r2SCAN+rVV10 run on α-quartz SiO2(0001) with 9.7 geminal silanols per nm², band of the O-H stretch of hydrogen-bonded OH bonded to Si (the higher in wavenumber of 2 such; 7 modes per cell), 1.4 nm² surface cell finished: mean internuclear distance r of the bonds taking part in the stretch = 0.975 Å, longitudinal interatomic force constant (Cartesian IFC) of the bond = 44.0 eV/Å², d(H···O) = 2.03 Å
r2SCAN+rVV10 run on Cl:Si(001)-2×1, band of the Ge-Cl stretch of Cl bonded to Ge (one mode per cell) at the reacting site before the step H(g) + Cl* → HCl(g) (at a surface Ge atom next to Ge), 2.4 nm² surface cell finished: mean internuclear distance r of the bonds taking part in the stretch = 2.162 Å, longitudinal interatomic force constant (Cartesian IFC) of the bond = 12.9 eV/Å²
rev-vdW-DF2 run on β-Si3N4(0001) with surface densities of 6.0 nm⁻² for NH2 and 6.0 nm⁻² for NH, band of the symmetric N-H stretch of hydrogen-bonded NH2 bonded to Hf and Si (one mode per cell) at the reacting site after the step N-H* + Hf(OMe)4 → N-Hf(OMe)3* + MeOH, 1.5 nm² surface cell (remark: the product may have lower forms) finished: mean internuclear distance r of the bonds taking part in the stretch = 1.029 Å